With optB88-vdW//rev-vdW-DF2, we obtain for the reaction Al(N(CH3)2)3Cl* → Al(N(CH3)2)2Cl* + N(CH3)2* on Al/Rh-terminated RhAl(110) (remark: this method puts whole depositions too far uphill) a reaction energy with each species adsorbed separately of -0.44 eV.

Calculations on rock-salt MgO with 2 Be for Mg in 16 formula units (lowest arrangement found, stress-free, space group Cc) with HSE06 on r2SCAN+rVV10 geometries (remark: not checked against measurements) yield a calculated band gap of 6.36 eV.

Calculations on the reaction MoF6 → MoF5* + F* (dissociative adsorption) on uncovered (0001) face of alpha-phase Al2O3 (slab model with a 1.37 nm² lateral cell) with r2SCAN+rVV10 (remark: this method missed its lab check on barriers; a barrierless path may exist; a lower path may exist; other bonds change too; the path was followed in a higher electronic state; the saddle covers only part of the step; the saddle may be that of another motion) yield a reverse barrier height Eb,rev of 3.70 eV.

With PBEsol + non-self-consistent spin-orbit coupling on rescaled r2SCAN geometries, we obtain for a free-standing 1.12 nm thick (110) film of Mo in Im-3m (5 atomic layers, 300 K, current along [001]) (remark: not checked against measurements) a ballistic electrical conductance per unit width with a rigid -0.2 eV shift of the Fermi level of 19.0 G₀/nm, a ballistic electrical conductance per unit width with a rigid -0.1 eV shift of the Fermi level of 19.2 G₀/nm, a ballistic electrical conductance per unit width with a rigid +0.1 eV shift of the Fermi level of 22.3 G₀/nm and a ballistic electrical conductance per unit width with a rigid +0.2 eV shift of the Fermi level of 25.1 G₀/nm.

With B3LYP-D4/C-PCM, we obtain for the first transition state in the aqueous cleavage of the Si-O bond of Si(OH)2-O in the ring Si(OH)2O(SiH2O)4 (a cluster model of SiO2) by acid hydrolysis with H3O⁺ (3 further explicit waters, etchant at 1 mol/L, associative path; at this point: Si-O forms) a r(Si–O_leaving) of 1.675 Å, an imaginary frequency (absolute value) of 98 cm^-1, a r(Si–O, forming) of 2.222 Å and an attack angle relative to the bond to the leaving group of 174 degrees.

With rev-vdW-DF2, we obtain for the reaction CH3N(C)CH3* → CH3N(C)CH2* + H* on Al/Co-terminated CoAl(110) (remark: this method missed its lab check) an Ea from the adsorbed reactant of 1.37 eV.

With scalar-relativistic r2SCAN, we obtain for the isolated neutral B–Cs diatomic system (lowest electronic state found, unrestricted calculation) (remark: spin-contaminated, so the true ground state's may differ) a net unpaired electron count at an internuclear distance of 0.5 Å of 2.

With HSE, we obtain for tetragonal (P42/nmc) HfO2 with Sc on 6.25% of the cation sites and Nb on 6.25% of the cation sites (stress-free, one quasi-random Hf28Sc2Nb2O64 cell) (remark: not checked against measurements; the tetragonal cell is distorted, and is tetragonal only on average; the cell is held, and may deform if free) an orientationally averaged ε∞ of 4.43.

Calculations on YMgTl in P-62m (r²SCAN geometry) with HSE06 + Boltzmann transport with a constant relaxation time (remark: the same calculation in r2SCAN missed its lab check on Hall coefficients for a constant mean free path; the mean Hall coefficient's sign depends on the scattering that is assumed; so anisotropic that a polycrystal's value can lie far from the mean) yield an ordinary RH at 295 K (H ∥ a, low-field limit, negative if electron-like) of -34.3 ×10⁻¹⁰ m³/C, a low-field ordinary RH (295 K, H ∥ c) of 274 ×10⁻¹⁰ m³/C and a low-field ordinary Hall constant at 295 K, averaged over field directions (positive if hole-like) of 68.3 ×10⁻¹⁰ m³/C.

Calculations on the surface reaction CHC_ads → CH_ads + C_ads over W(110) with rev-vdW-DF2 yield a breaking C–C bond length in the transition state of 2.01 Å, a magnitude of the TS imaginary frequency with the slab atoms held fixed of 451 cm^-1, a total net Bader charge of the adsorbed species in the TS geometry of -1.75 e and a zero-point energy correction to the forward activation energy of -0.07 eV.

With r2SCAN molecular dynamics, we obtain for the recoil ejection of Ru from the surface of clean Ru(0001) (outermost ruthenium atom, bonded to 9 Ru neighbors in the surface, launched outward along the normal with 8.643 eV, 0.76 nm² surface cell at 0 K, one trajectory) an out-of-plane kinetic energy of the ruthenium atom at 14.32 fs of 7.63 eV, an out-of-plane kinetic energy of the ruthenium atom at 26.45 fs of 6.62 eV, an out-of-plane kinetic energy of the ruthenium atom at 42.33 fs of 5.27 eV, an out-of-plane kinetic energy of the ruthenium atom at 60.51 fs of 3.79 eV, an out-of-plane kinetic energy of the ruthenium atom at 78.39 fs of 2.71 eV and an out-of-plane kinetic energy of the ruthenium atom at 104.54 fs of 1.71 eV.

Calculations on a gain peak (mostly the antisymmetric C-H stretch of CH3 bonded to N) in the infrared difference spectrum (after less before, reacting groups only, field normal to the surface, 20 cm-1 line width) of the step O-H* + SiMe2(NMe2)2 → O-SiMe2(NMe2)* + HNMe2 on hydroxylated monoclinic HfO2(-111), with 2.3 terminal OH and 2.3 bridging OH per nm² (1.3 nm² cell) with r2SCAN+rVV10 (remark: such values missed their lab check in r2SCAN+rVV10; the product may have lower forms) yield a harmonic frequency of 3049 cm^-1.

With r2SCAN-D4//ωB97X-D3(BJ), we obtain for the gas-phase dissociative ionization e⁻ + MoO2Et → MoO2 + C2H5⁺ + 2 e⁻ (remark: not checked against measurements) a thermodynamic threshold energy at 0 K of 11.28 eV.

Calculations on the aqueous cleavage of the Ge-N bond of Ge(OH)3-NHGeH3 (a cluster model of germanium oxynitride) by acid hydrolysis with H3O⁺ (extra explicit waters: 3, etchant: 1 M, mechanism: associative) with r2SCAN-D4/SMD//B3LYP-D4 (remark: this method missed its lab check) yield a ΔG‡(25 °C, largest rise from reactants or any earlier minimum) of 41.4 kJ/mol and a log10 of the Eyring rate constant per bond (s⁻¹) at 25 °C and 1 M etchant of 5.5.

With rev-vdW-DF2//r2SCAN+rVV10, we obtain for the reaction Hf(NMe2)4 → C8H23HfN4* + H* (by C-H scission; Hf(NMe2)4 = tetrakis(dimethylamido)hafnium) at a full inhibitor layer of acetylacetone (enol) (bound by Hacac → C5H7O2* + ½ H2; 2.7 per nm²) on clean Co(0001) (1.47 nm² of surface per supercell) (remark: not checked against measurements; from a constrained structure, not a true saddle; the inhibitors move aside, over an unknown barrier) a saddle-point energy relative to the isolated reactants of 1.09 eV and a reaction barrier from the adsorbed state of 1.71 eV.

With CCSD(T)//ωB97X-D3(BJ), we obtain for gaseous RhF2(NH2) (name: amidodifluororhodium) (remark: not checked against measurements; a ground state's spin is unsure) a vertical ionization energy of 10.17 eV, an adiabatic ionization energy (AIE) of 9.82 eV, an electron affinity at the fixed neutral geometry of 2.24 eV and an AEA of 2.71 eV.

With PBE0-D3(BJ) on r2SCAN+rVV10 geometries, we obtain for the reaction Si-N + H2O → Si-OH + H-N of one molecule with one Si-N bond in amorphous phase of Si4O5N2 (N bound to 3 Si is displaced from Si with 2 O and 2 N ligands, at a single representative 1.73 Å bond forming Si–N–Si angles of 107° and 129°) (remark: a learned potential made the glass) a calculated band gap at Γ of the host cell before the molecule is added of 6.73 eV and a calculated band gap Eg of the simulation cell (Γ point, pre-reactive complex) of 6.54 eV.

Calculations on the gas-phase reaction HfCpCl3 + Si(OCH3)(OSiH3)3 → Hf(OSi(OSiH3)3)Cl3 + cyclo[CH(CH3)CHCHCHCH] (second reactant: a molecular model of a methoxy group; surface modeled: silica) with PBE0-D3(BJ)//ωB97X-D3(BJ) (remark: not checked against measurements) yield a ΔrH(298 K) of -43.5 kJ/mol.

Calculations on the reaction ZrCl2* + 2 F* → Zr vacancy + ZrF2Cl2(g) at a top Zr atom (originally bonded to already come out onto the surface, 6.4 Å from its site, and has 6 F) on F-covered monoclinic ZrO2(-111), 18.0 F atoms/nm² (after surface restructuring, in a cell of 1.33 nm²) with rev-vdW-DF2//r2SCAN+rVV10 (remark: not checked against measurements; the surface has many rebuilt forms, and lower ones may exist; the surface is metastable, as it has a lower form) yield a desorption energy (E_des) of the etch product of 1.94 eV.

Calculations on an O atom (bonded to 1 In and 2 Ga; 3.02 Å from the defect) at interstitial H (charge +1; as a hydroxyl; nearest metals Zn at 2.6 Å, Ga at 2.7 Å, In at 2.7 Å, Zn at 2.7 Å and Zn at 2.8 Å) in amorphous InGaZnO4 quenched at 270 K/ps with LAK on r2SCAN geometries (remark: such values missed their lab check; a learned potential made the glass) yield a ¹⁷O quadrupole coupling constant (C_Q) of 4.04 MHz.

With HSE06+rVV10 on r2SCAN+rVV10 geometries, we obtain for single Zn atom on freestanding 1T-PtS2 monolayer with two S vacancies at nearest sites on opposite faces (remark: not checked against measurements; the empty opening is metastable; a trap on the path costs more to leave) a ΔE‡ for passage through the sheet, relative to the landing site of 0.87 eV.

With r²SCAN, we obtain for the NiAl(211) surface in Pm-3m (16.3 Å thick slab, relaxed (1×1) surface cell, cleaved between planes 1.17 Å apart, both surfaces terminated by Ni and Al, Al atom 0.99 Å below the topmost atom) an outward displacement from the ideal bulk position of 0.13 Å, an in-plane displacement from the bulk position of 0.05 Å, a QTAIM atomic charge of 1.74 e and a closest Al-Ni contact of 2.376 Å.

Calculations on B(Si) in α-quartz SiO2 in P3221 (charge -1, atom: O with 1 B at 1.47 Å and 1 Si at 1.58 Å, 1.5 Å from the defect) with r²SCAN yield a ground-state partial charge on oxygen from Bader analysis of -1.60 e and a Δq_Bader(O) relative to the pristine bulk of 0.02 e.

With RPBE + harmonic transition-state theory on rescaled rev-vdW-DF2 geometries and vibrations, we obtain for penetration of atomic oxygen into the silicon-terminated (10-12) surface of NbSi2 (4.9 at./nm² of adsorbed O (5 per simulation cell), surface-to-subsurface migration of the weakest-bound atom between its most stable sites, final depth up to 2.15 Å, others as surface spectators) (remark: not checked against measurements; a lower route may have been missed; the saddle leads to a state with another adatom moved) a log₁₀[k(200 °C)/s⁻¹] of -8.1, a log₁₀[k(300 °C)/s⁻¹] of -4.4 and a log₁₀[k(400 °C)/s⁻¹] of -1.8.

Calculations on Co(Ti) in TiTaN2 in I41/amd (alloy with an ordered atomic arrangement) with PBEsol on r2SCAN geometries (remark: not checked against measurements) yield a solution energy of Co relative to bulk Co and bulk Ti of 4.17 eV.

Calculations on gaseous BF2Cl (name: chlorodifluoroborane) with ωB97M-V//ωB97X-D3(BJ) yield a cation energy change on optimisation from the neutral molecule's geometry of -0.40 eV.

With optB88-vdW//rev-vdW-DF2, we obtain for Ti(CH2)Cl3 on Al-terminated γ-TiAl(110) (remark: the same calculation in rev-vdW-DF2 missed its lab check) a reaction energy to form it from solid titanium and gaseous CH4, HCl and H2 of -4.92 eV.

Calculations on the gas-phase dissociation Ru(chd) → Ru + chd (chd: 1,3-cyclohexadiene) with CCSD(T)//ωB97X-D3(BJ) (remark: not checked against measurements; some of this molecule's thresholds have a large triples correction; an atom's spin-orbit lowering may be too small) yield a bond dissociation energy at 0 K of 2.52 eV.

With B2GP-PLYP-D3(BJ)//ωB97X-D3(BJ), we obtain for gaseous TeOBr (name: bromooxotellurium) (remark: not checked against measurements) a vertical ionization energy of 8.77 eV, an adiabatic ionization energy (AIE) of 8.80 eV and an electron affinity at the fixed neutral geometry of 2.01 eV.

Calculations on an O atom (bonded to 3 In; to 3 In and 1 Ga without the defect; 1.54 Å from the defect) at interstitial H (charge +1; as a hydroxyl; nearest metals Ga at 2.3 Å, Ga at 2.5 Å, In at 2.7 Å, In at 3.1 Å and In at 3.3 Å) in amorphous indium-gallium oxide (2:1 In:Ga) with LAK on r2SCAN geometries (remark: such values missed their lab check; a learned potential made the glass; includes a lasting rearrangement of the glass; the sign means little, as η is near 1) yield a ¹⁷O quadrupole coupling constant (C_Q) of 2.08 MHz.

Calculations on an O atom (bonded to 3 Ga at 1.85 to 2.01 Å) (the lower in coupling of 2 such) in amorphous Ga2O3 (defect-free, quenched sample 2) with r²SCAN (remark: such values missed their lab check; a learned potential made the glass; the sign means little, as η is near 1) yield a ¹⁷O quadrupole coupling constant (C_Q) of 3.81 MHz and a ηQ of 1.

Calculations on the reaction Ag* + Cl* + Hacac(g) → Ag vacancy + Ag(acac)(g) + HCl(g) at a top Ag atom (originally bonded to 4 Cl) on AgCl (100) (periodic surface cell, 1.81 nm² in area) with r2SCAN+rVV10 (remark: this method missed its lab check on which materials etch; the whole slab distorted, so it may not be the real surface) yield an overall reaction energy per atom removed of 3.74 eV.